First-principles data

## Be–P in Al8Ga27In1N36
VASP (PBE+U) results
defect energy level relative to the valence band maximum: 0.8757 eV
DLTS peak temp.: 381 K
PL energy: 2.30 eV
coefficient of radiative electron capture: 0.853 10⁻¹³ cm³/s